DFT results

At the r²SCAN+rVV10 level, the reaction Zr* + F* + HNMe2(g) → Zr(NMe2)* + HF(g) at the added Zr atom (originally bonded to 6 F) on β-ZrF4(100) with one added ZrF4 unit (1.54 nm² cell) (remark: not checked against measurements) shows a reaction energy of the ligand's uptake of 0.75 eV.
According to ωB97X-D3(BJ), an intermediate in the gas-phase ligand-exchange reaction TaF₅ + Al(C₂H₅)₃ → Ta(C₂H₅)F₄ + Al(C₂H₅)₂F (singlet state, old and new bonds both present) has a r_Ta–F (bond cleaved in the reaction) of 2.07 angstrom, a Mayer bond order of the reaction's scissile Ta–F bond of 0.49, a r_Al–C (bond cleaved in the reaction) of 2.19 angstrom, a Mayer bond order of the reaction's scissile Al–C bond of 0.41, a Ta-C bond distance (bond that forms during the reaction) of 2.33 angstrom and a MBO(Ta–C) for the bond formed during the reaction of 0.69.